{"compound": "SrPt", "space_group": "No. 194", "method": "r²SCAN", "Pt 5d orbital occupancy per atom": 9.4, "E_F-referenced center of mass of the occupied Pt 5d partial DOS [eV]": -2.75}
{"compound": "NaMgTeI", "space_group": "No. 156", "method": "r2SCAN+rVV10", "Te 5s orbital occupancy per atom": 1.8, "barycentre of the filled part of the Te 5s band referenced to the valence band edge E_v [eV]": -9.69, "Te 5p orbital occupancy per atom": 5.3, "barycentre of the filled part of the Te 5p band referenced to the valence band edge E_v [eV]": -1.13, "I 5p orbital occupancy per atom": 5.7, "barycentre of the filled part of the I 5p band referenced to the valence band edge E_v [eV]": -1.70}
{"compound": "TlCrMo2O8", "space_group": "Pnma", "method": "r2SCAN+U", "Tl 6s orbital occupancy per atom": 1.9, "barycentre of the filled part of the Tl 6s band referenced to the valence band edge E_v [eV]": -2.62, "Tl 6p orbital occupancy per atom": 0.5, "barycentre of the filled part of the Tl 6p band referenced to the valence band edge E_v [eV]": -3.11, "Cr 3d orbital occupancy per atom": 4.0, "barycentre of the filled part of the Cr 3d band referenced to the valence band edge E_v [eV]": -2.11}
{"compound": "Y2Cu2Se", "space_group": "R-3m", "method": "r²SCAN", "Y 4d orbital occupancy per atom": 2.1, "E_F-referenced center of mass of the occupied Y 4d partial DOS [eV]": -2.81, "Cu 3d orbital occupancy per atom": 9.7, "E_F-referenced center of mass of the occupied Cu 3d partial DOS [eV]": -3.42, "Se 4p orbital occupancy per atom": 4.7, "E_F-referenced center of mass of the occupied Se 4p partial DOS [eV]": -4.46}
{"compound": "Y5Au2Bi", "space_group": "I4/mcm", "method": "r²SCAN", "Bi 6p orbital occupancy per atom": 3.9, "E_F-referenced center of mass of the occupied Bi 6p partial DOS [eV]": -2.91}
{"compound": "Sn₂PTe", "space_group": "No. 166", "method": "r2SCAN+rVV10", "Sn 5s orbital occupancy per atom": 1.7, "E_F-referenced center of mass of the occupied Sn 5s partial DOS [eV]": -6.45, "Sn 5p orbital occupancy per atom": 2.0, "P 3p orbital occupancy per atom": 3.7, "E_F-referenced center of mass of the occupied P 3p partial DOS [eV]": -3.43, "Te 5s orbital occupancy per atom": 1.8}
{"compound": "RhIrAs₆", "space_group": "No. 12", "method": "r²SCAN", "As 4p orbital occupancy per atom": 3.3, "E_F-referenced center of mass of the occupied As 4p partial DOS [eV]": -4.45}
{"compound": "HfZr₂FeCu₂Al₃", "space_group": "No. 38", "method": "r²SCAN", "Hf 5d orbital occupancy per atom": 3.1, "E_F-referenced center of mass of the occupied Hf 5d partial DOS [eV]": -2.02, "Zr 4d orbital occupancy per atom": 3.1, "E_F-referenced center of mass of the occupied Zr 4d partial DOS [eV]": -1.85, "Fe 3d orbital occupancy per atom": 6.9, "E_F-referenced center of mass of the occupied Fe 3d partial DOS [eV]": -1.79}
{"compound": "Sc₄C₂SbSe", "space_group": "No. 187", "method": "r²SCAN", "Sc 3d orbital occupancy per atom": 1.7, "E_F-referenced center of mass of the occupied Sc 3d partial DOS [eV]": -2.73, "C 2p orbital occupancy per atom": 3.5, "E_F-referenced center of mass of the occupied C 2p partial DOS [eV]": -2.09, "Sb 5s orbital occupancy per atom": 1.7, "E_F-referenced center of mass of the occupied Sb 5s partial DOS [eV]": -9.59}
{"compound": "Y₂Ni₃Ge", "space_group": "No. 194", "method": "r²SCAN", "Ge 4p orbital occupancy per atom": 3.2, "E_F-referenced center of mass of the occupied Ge 4p partial DOS [eV]": -3.44}
{"compound": "YIrAl₁₁", "space_group": "No. 12", "method": "r²SCAN", "Y 4d orbital occupancy per atom": 2.2, "E_F-referenced center of mass of the occupied Y 4d partial DOS [eV]": -2.67, "Ir 5d orbital occupancy per atom": 8.2, "E_F-referenced center of mass of the occupied Ir 5d partial DOS [eV]": -4.00, "Al 3p orbital occupancy per atom": 2.1, "E_F-referenced center of mass of the occupied Al 3p partial DOS [eV]": -4.54}
{"compound": "V₆MnGa₅", "space_group": "No. 65", "method": "r²SCAN", "V 3d orbital occupancy per atom": 4.0, "E_F-referenced center of mass of the occupied V 3d partial DOS [eV]": -1.81, "Mn 3d orbital occupancy per atom": 5.7, "E_F-referenced center of mass of the occupied Mn 3d partial DOS [eV]": -2.70, "Ga 4s orbital occupancy per atom": 1.1, "E_F-referenced center of mass of the occupied Ga 4s partial DOS [eV]": -7.39}
{"compound": "ZrPt₅As", "space_group": "No. 123", "method": "r²SCAN", "As 4p orbital occupancy per atom": 3.5, "E_F-referenced center of mass of the occupied As 4p partial DOS [eV]": -5.91}
{"compound": "Nb2CoP", "space_group": "P21/m", "method": "r²SCAN", "Nb 4d orbital occupancy per atom": 4.3, "E_F-referenced center of mass of the occupied Nb 4d partial DOS [eV]": -2.71, "Co 3d orbital occupancy per atom": 7.8, "E_F-referenced center of mass of the occupied Co 3d partial DOS [eV]": -2.20, "P 3p orbital occupancy per atom": 3.6, "E_F-referenced center of mass of the occupied P 3p partial DOS [eV]": -5.13}
{"compound": "La₆CuSn₂", "space_group": "No. 189", "method": "r²SCAN", "La 5d orbital occupancy per atom": 2.3, "E_F-referenced center of mass of the occupied La 5d partial DOS [eV]": -1.41, "La 4f orbital occupancy per atom": 0.1, "E_F-referenced center of mass of the occupied La 4f partial DOS [eV]": -1.10, "Cu 3d orbital occupancy per atom": 9.6, "E_F-referenced center of mass of the occupied Cu 3d partial DOS [eV]": -3.17}
{"compound": "Sr₂Pd₃In", "space_group": "No. 166", "method": "r²SCAN", "Pd 4d orbital occupancy per atom": 9.5, "E_F-referenced center of mass of the occupied Pd 4d partial DOS [eV]": -2.92, "In 5s orbital occupancy per atom": 1.3, "E_F-referenced center of mass of the occupied In 5s partial DOS [eV]": -6.12, "In 5p orbital occupancy per atom": 2.7, "E_F-referenced center of mass of the occupied In 5p partial DOS [eV]": -2.38}
{"compound": "HoFe₆Sn₆", "space_group": "No. 71", "method": "r²SCAN", "Ho 5d orbital occupancy per atom": 2.6, "E_F-referenced center of mass of the occupied Ho 5d partial DOS [eV]": -2.95, "Fe 3d orbital occupancy per atom": 6.8, "E_F-referenced center of mass of the occupied Fe 3d partial DOS [eV]": -2.88, "Sn 5s orbital occupancy per atom": 1.4, "E_F-referenced center of mass of the occupied Sn 5s partial DOS [eV]": -8.10}
{"compound": "LaYC4", "space_group": "C2/m", "method": "r²SCAN", "C 2p orbital occupancy per atom": 3.0, "E_F-referenced center of mass of the occupied C 2p partial DOS [eV]": -4.75}
{"compound": "LaCu₂GaSi", "space_group": "No. 107", "method": "r²SCAN", "La 5d orbital occupancy per atom": 2.3, "E_F-referenced center of mass of the occupied La 5d partial DOS [eV]": -2.47, "La 4f orbital occupancy per atom": 0.2, "E_F-referenced center of mass of the occupied La 4f partial DOS [eV]": -1.96, "Cu 3d orbital occupancy per atom": 9.7, "E_F-referenced center of mass of the occupied Cu 3d partial DOS [eV]": -3.34}
{"compound": "LaAgIn", "space_group": "No. 44", "method": "r²SCAN", "La 5d orbital occupancy per atom": 2.1, "E_F-referenced center of mass of the occupied La 5d partial DOS [eV]": -2.08, "La 4f orbital occupancy per atom": 0.2, "E_F-referenced center of mass of the occupied La 4f partial DOS [eV]": -1.33, "Ag 4d orbital occupancy per atom": 9.7, "E_F-referenced center of mass of the occupied Ag 4d partial DOS [eV]": -5.07}
{"compound": "Ba2PbUO6", "space_group": "Fm-3m", "method": "r²SCAN", "U 6d orbital occupancy per atom": 1.8, "barycentre of the filled part of the U 6d band referenced to the valence band edge E_v [eV]": -4.33, "U 5f orbital occupancy per atom": 2.5, "barycentre of the filled part of the U 5f band referenced to the valence band edge E_v [eV]": -2.87, "O 2p orbital occupancy per atom": 4.8, "barycentre of the filled part of the O 2p band referenced to the valence band edge E_v [eV]": -3.15}
{"compound": "Ca2Ni3PtSb4", "space_group": "P-4m2", "method": "r²SCAN", "Ni 3d orbital occupancy per atom": 9.0, "E_F-referenced center of mass of the occupied Ni 3d partial DOS [eV]": -1.89, "Pt 5d orbital occupancy per atom": 9.2, "E_F-referenced center of mass of the occupied Pt 5d partial DOS [eV]": -3.63, "Sb 5s orbital occupancy per atom": 1.7, "E_F-referenced center of mass of the occupied Sb 5s partial DOS [eV]": -10.01}
{"compound": "RbEuPS₄", "space_group": "No. 11", "method": "r2SCAN+rVV10", "Rb 4p orbital occupancy per atom": 6.0, "barycentre of the filled part of the Rb 4p band referenced to the valence band edge E_v [eV]": -12.47, "Eu 5d orbital occupancy per atom": 1.3, "Eu 4f orbital occupancy per atom": 6.9, "barycentre of the filled part of the Eu 4f band referenced to the valence band edge E_v [eV]": -0.11, "P 3p orbital occupancy per atom": 2.8}
{"compound": "Hf₂Zr₃Co₂", "space_group": "No. 12", "method": "r²SCAN", "Hf 5d orbital occupancy per atom": 3.0, "E_F-referenced center of mass of the occupied Hf 5d partial DOS [eV]": -1.69, "Zr 4d orbital occupancy per atom": 3.1, "E_F-referenced center of mass of the occupied Zr 4d partial DOS [eV]": -1.86, "Co 3d orbital occupancy per atom": 7.8, "E_F-referenced center of mass of the occupied Co 3d partial DOS [eV]": -2.26}